First-principles data

crystal & symmetry & system & functional & remark & result \\
\hline
face-centered cubic Rh & - & (V$_\text{Rh}$ + Mn$_\text{Rh}$) complex, in the lowest form on its migration path & RPBE & a rival form or path lies close; the same calculation in PBEsol missed its lab check & lowest principal value of the force dipole tensor (positive when it dilates the crystal) -8.1 eV; intermediate eigenvalue of the elastic dipole tensor (positive for lattice expansion) -7.8 eV; largest eigenvalue of the defect force-dipole tensor (positive when the defect expands the lattice) -7.7 eV \\
SrNi$_2$Ge & P6$_3$/mmc & r2SCAN structure & GGA-PBEsol & - & v$_F$ (Fermi-surface average) 6.04 ×10⁵ m/s \\
gas-phase dissociative electron attachment e⁻ + ZrCl3(dmp) → ZrCl2(dmp) + Cl⁻ & - & dmp: 3-dimethylaminopropyl & r2SCAN-D4//ωB97X-D3(BJ) & not checked against measurements & thermochemical threshold at 0 K 1.37 eV \\
corundum (Al$_2$O$_3$) & - & (N$_\text{O}$ + C$_\text{O}$) complex, charge +1, spin 1, about C1 symmetry, nucleus: Al with 5 O at 1.84 to 2.00 Å and 1 C at 2.14 Å, 2.14 Å from the atom with the most spin & r2SCAN on HSE06 geometries & the ground state is unsure & Voronoi atomic spin population ρ 0.075 electrons \\
antiparallel PtS$_2$ bilayer undergoing an interlayer translation from the AbC AcB to the AbC BaC registry & - & at +4% biaxial strain, sites lettered from the bottom, anions in capitals & rev-vdW-DF2 & not checked against measurements & a (fixed at the monolayer value for the given strain) 3.688 Å; change in the electrostatic potential rise from the vacuum below to the vacuum above -199.3 mV; 2D switchable OOP polarization (half the absolute change in dipole moment per area) 0.882 pC/m; 2D stiffness coefficient C11 of a single layer 75.8 N/m; 2D stiffness coefficient C12 of a single layer 12.5 N/m \\
zincblende ZnS(110) surface with one H$_2$S adsorbed per surface Zn atom and 1/3 of the molecules dissociated to SH + H & - & band of the rock of SH2 bonded to Zn (mixed with the bend of SH bonded to Zn; the lower in wavenumber of 2 such; 3 modes per cell), 1.2 nm² cell & GGA-PBEsol & - & intensity-weighted ⟨ν̃_harm⟩ 626 1/cm \\
LuCd$_2$ & P6/mmm & r2SCAN structure & LAK & the lattice has imaginary phonons at 295 K in one or more functionals & v$_F$ (Fermi-surface average) 8.01 ×10⁵ m/s \\
amorphous In-Ga-Zn oxide (In:Ga:Zn = 2:1:3) & - & In atom (bonded to 5 O; 3.86 Å from the defect) at an O vacancy (charge 0; the missing O was bonded to 1 In, 2 Ga and 1 Zn; nearest metals Ga at 1.5 Å, In at 1.9 Å, Zn at 2.0 Å, Ga at 2.4 Å and In at 3.2 Å) & HSE06 on r2SCAN geometries & such values missed their lab check, which had only other elements; a learned potential made the glass & ¹¹⁵In nuclear quadrupole coupling constant (C_Q) 248 MHz \\
diamond cubic Si & - & Mg$_\text{i}$, in its lowest form at each charge & HSE06 & - & formation enthalpy change ΔH$_f$ of the defect (q = +2, E$_F$ = E$_{VBM}$) at -1.5% hydrostatic volumetric strain 129 meV; formation enthalpy change ΔH$_f$ of the defect (q = +2, E$_F$ = E$_{VBM}$) at +1.5% hydrostatic volumetric strain -124 meV; strain-induced shift in formation energy under -2% in-plane biaxial strain on (001), q = +2, E$_F$ = E$_{VBM}$ 413 meV; strain-induced shift in formation energy under +2% in-plane biaxial strain on (001), q = +2, E$_F$ = E$_{VBM}$ 132 meV; strain-induced shift in formation energy for charge state q = +2 with E$_F$ at the valence band maximum, uniaxial stress along [110], ε = -1% 198 meV; strain-induced shift in formation energy for charge state q = +2 with E$_F$ at the valence band maximum, uniaxial stress along [110], ε = +1% 30 meV \\
amorphous Ga-Zn oxide (Ga:Zn = 1:1) & - & Ga atom (bonded to 4 O; 3.21 Å from the defect) at an O vacancy holding one H (charge +1; as H on metal; the missing O was bonded to 1 Ga and 3 Zn; nearest metals Zn at 1.7 Å, Zn at 1.8 Å, Zn at 2.6 Å, Ga at 3.2 Å and Ga at 3.2 Å) & r²SCAN & not checked against measurements; a learned potential made the glass; includes a lasting rearrangement of the glass; without the cell's charged background, about 0.2 eV higher per unit of positive charge; with the core hole its sign may differ & Ga 1s XPS binding energy shift (initial-state approximation) referenced to the mean of all Ga sites in the defect-free film 0.56 eV; ΔE$_B$(Ga 1s, initial state) with respect to the same site in the defect-free cell 0.77 eV \\
isolated neutral I–Ta diatomic system & - & lowest electronic state found, relative to the separate atoms & scalar-relativistic PBE0 & not checked against measurements; lacks spin-orbit coupling, which matters here & E$_{int}$ at R = 1.8 Å 9.480 eV; E$_{int}$ at R = 2 Å 1.984 eV; E$_{int}$ at R = 2.2 Å -1.472 eV; E$_{int}$ at R = 2.4 Å -2.912 eV \\
amorphous InGaZnO4 & - & H atom (of a hydroxyl; nearest O at 0.975 and 2.26 Å; its O has Ga at 1.98 Å (which has 5 O), In at 2.21 Å (5 O), In at 2.54 Å (6 O)) at interstitial H (charge +1; as a hydroxyl; nearest metals Ga at 2.5 Å, In at 2.7 Å, In at 2.8 Å, Ga at 3.1 Å and In at 3.1 Å) & LAK on r2SCAN geometries & such values missed their lab check, which had only other elements; a learned potential made the glass & C_Q(²H) 0.270 MHz; EFG asymmetry parameter η 0.03 \\